DFT results

crystal  system  theory  remark  log10 of the reaction probability per collision from the gas (300 °C, if the layer doesn't block it)
the reaction Ru(C2H5)Cp(CO)2* → Ru(cyclo[CCHCHCHCH])(C2H5)(CO)2* + H* on Ru(0001) precovered with 3.1 C2H5 per nm²  1.59 nm² cell  harmonic transition-state theory on r²SCAN+rVV10//rev-vdW-DF2  the same calculation in rev-vdW-DF2 missed its lab check on clean surfaces' barriers; any barrier to entering the layer is left out; may be too fast, as any rise to the separated fragments isn't counted  0.0
HCOOH* decomposition into HCO* and OH* on the Rh(111) surface carrying 1.9 acac groups per nm²  1.57 nm² cell, acac: acetylacetonate  harmonic transition-state theory on optB88-vdW//rev-vdW-DF2  the same calculation in rev-vdW-DF2 missed its lab check on clean surfaces' barriers; any barrier to entering the layer is left out  -0.4
reaction Mo((CH3)3CN)2(N(CH3)2)2* → Mo(CH3C(CH2)(CH3)N)((CH3)3CN)(N(CH3)2)2* + H* on Mo(321) precovered with 1.8 (CH3)3CN per nm²  cell cross-section 1.67 nm^2  harmonic transition-state theory on RPBE//rev-vdW-DF2  may be too fast, as any rise to the separated fragments isn't counted  -31.9
reaction Ir(MeCp)(cod)* → Ir(cyclo[CCH2CH2CHCHCH2CH2CH])(MeCp)* + H* on Ir(211) precovered with 7.7 NH per nm²  1.82 nm² cell, cod: 1,5-cyclooctadiene  harmonic transition-state theory on RPBE//rev-vdW-DF2  any barrier to entering the layer is left out; DFT didn't follow the whole path; may be too fast, as any rise to the separated fragments isn't counted  -45.4
reaction Mo((CH3)3CN)2(N(CH3)2)2* → Mo((CH3)3CN)2(CH3NCH2)(N(CH3)2)* + H* on Si-terminated tetragonal MoSi2(112) precovered with 2.4 N(CH3)2 per nm²  cell cross-section 1.65 nm^2  harmonic transition-state theory on RPBE//rev-vdW-DF2  may be too fast, as any rise to the separated fragments isn't counted  -52.6